Computed values

Q: What does r2SCAN give for Bi1 I1 Li2 O5 (P4mm)?
A: The density is 4.93 g/cm³, the energy above competing phases is 243 meV/atom and the cohesive energy is 3.42 eV/atom.